Computed values

optB86b-vdW+SOC run on UHg2 intermetallic in P6/mmm, (11-20) surface, thickness t = 5.1 Å finished: work function Φ = 4.26 eV
r2SCAN+D3(BJ) run on Sr2CaAu intermetallic in Pnma, (100) surface, thickness t = 11.9 Å finished: work function Φ = 2.63 eV
HSE06 run on VNiGa in I4mm, (110) surface, 11.3 Å film finished: work function Φ = 4.37 eV
HSE06 run on NbMnIrAl in F-43m, (110) surface, 6.4 Å film (remark: doubtful) finished: work function Φ = 4.76 eV
rev-vdW-DF2 run on CoNi intermetallic in Pnma, (100) surface, thickness t = 8.5 Å finished: work function Φ = 5.12 eV
PBEsol run on Rh2In3 in P-3m1, (0001) surface, 21.9 Å film finished: work function Φ = 4.30 eV
LDA run on CaNiSi2 in Cmcm, (001) surface, 3.9 Å film finished: work function Φ = 3.45 eV
HSE06 run on Co2NiCu intermetallic in P3m1, (11-20) surface, thickness t = 4.9 Å finished: work function Φ = 4.31 eV
r2SCAN run on La6AlSb2 in P-62m, (10-10) surface, 14.7 Å film finished: work function Φ = 2.75 eV
r2SCAN run on NaCl-type gallium telluride, (001) surface, thickness t = 11.6 Å finished: work function Φ = 4.55 eV
PBEsol run on palladium monotelluride (PdTe), (11-20) surface slab, thickness ≈ 10 Å finished: work function Φ = 4.67 eV
PBEsol run on Ba6Mg2In in Fmmm, (100) surface, 6.1 Å film finished: work function Φ = 2.51 eV
r2SCAN run on magnesium lanthanum rhodium silicide (MgLaRhSi2) in I-4m2, (100) surface, thickness t = 4.1 Å finished: work function Φ = 2.91 eV
BLYP run on Ni3In4 intermetallic in C2/m, (001) surface, thickness t = 4.9 Å finished: work function Φ = 3.60 eV
HSE06 run on ScZnIn2 intermetallic in Cmcm, (001) surface, thickness t = 9.9 Å finished: work function Φ = 3.93 eV
r2SCAN+rVV10 run on vanadium tetraphosphide (VP4) in C2/c, (001) surface, thickness t = 10.8 Å finished: work function Φ = 5.12 eV